Calculated properties

| Formula | Symmetry | Case | experimental value | Theory | Result |
|---|---|---|---|---|---|
| Li6Zn9N8 | Imm2 | - | - | r2SCAN meta-GGA | ρ_calc 5.31 g/cm3; E_compound − E_competing phases 29 meV atom⁻¹; atomisation energy per atom 2.93 eV atom⁻¹ |
| BaLuAgTe3 | Cmcm, orthorhombic | - | - | r²SCAN+rVV10 | ρ_calc 7.10 g/cm3; atomisation energy per atom 4.34 eV atom⁻¹ |
| Ag2CdGeO4 | I-42m | - | - | r2SCAN meta-GGA | ρ_calc 6.44 g/cm3; E_compound − E_competing phases 64 meV atom⁻¹; atomisation energy per atom 3.78 eV atom⁻¹ |
| NbIrSn | F-43m | - | - | r2SCAN meta-GGA | ρ_calc 11.24 g/cm3; E_compound − E_competing phases -241 meV atom⁻¹; atomisation energy per atom 6.26 eV atom⁻¹ |
| RhIr8 | I4/mmm, tetragonal | - | - | r2SCAN meta-GGA | ρ_calc 21.40 g/cm3; E_compound − E_competing phases -3 meV atom⁻¹; atomisation energy per atom 6.95 eV atom⁻¹; density of states at the Fermi level 0.85 per eV per atom |
| Na3HgRu4O12 | R3, rhombohedral | - | - | r2SCAN meta-GGA | ρ_calc 5.78 g/cm3; E_compound − E_competing phases 38 meV atom⁻¹; atomisation energy per atom 4.39 eV atom⁻¹; density of states at the Fermi level 0.28 per eV per atom |
| ZnO (zinc(II) oxide) | Cmmm, orthorhombic | - | ZnO (P63mc): cohesive energy 728.18 kJ/mol, or 3.7735 eV per atom (atomisation enthalpy at 298 K); ZnO (zincite, P63mc): density 5.66 g/cm³ (293 K) | r2SCAN meta-GGA | ρ_calc 6.05 g/cm3; E_compound − E_competing phases 90 meV atom⁻¹; atomisation energy per atom 3.70 eV atom⁻¹ |
| W4Sb(N2)(N3)23 | P1, triclinic | spin-restricted | - | HSE06+D3 | ρ_calc 2.71 g/cm3 |
| W5Ge | P4/nmm, tetragonal | - | - | r2SCAN meta-GGA | ρ_calc 17.56 g/cm3; atomisation energy per atom 7.26 eV atom⁻¹; density of states at the Fermi level 0.304 per eV per atom |
| BeIn2S4 | Pc, monoclinic | - | - | r²SCAN+rVV10 | ρ_calc 3.96 g/cm3; E_compound − E_competing phases 41 meV atom⁻¹; atomisation energy per atom 3.93 eV atom⁻¹ |
| InPaO4 | I41/a | - | - | r2SCAN meta-GGA | ρ_calc 8.84 g/cm3; E_compound − E_competing phases 12 meV atom⁻¹; atomisation energy per atom 6.36 eV atom⁻¹ |
| Ti2W | P-3m1 | no spin | - | r2SCAN meta-GGA | ρ_calc 9.50 g/cm3; density of states at the Fermi level 1.371 per eV per atom |
| Ba2HgTe2 | P4/nmm | - | - | r²SCAN+rVV10 | ρ_calc 6.15 g/cm3; atomisation energy per atom 3.64 eV atom⁻¹ |
| Cs3B4C32 | P2/m | - | - | r2SCAN meta-GGA | ρ_calc 2.26 g/cm3; E_compound − E_competing phases 13 meV atom⁻¹; atomisation energy per atom 7.03 eV atom⁻¹; density of states at the Fermi level 0.09 per eV per atom |
| Ag7CuMnGa7O8S8 | P1, triclinic | - | - | r2SCAN meta-GGA | ρ_calc 4.90 g/cm3; E_compound − E_competing phases 123 meV atom⁻¹; atomisation energy per atom 3.92 eV atom⁻¹ |
| Ir2Si3 | P-3m1 | - | - | r2SCAN meta-GGA | ρ_calc 10.74 g/cm3; E_compound − E_competing phases 234 meV atom⁻¹; atomisation energy per atom 6.10 eV atom⁻¹; density of states at the Fermi level 0.18 per eV per atom |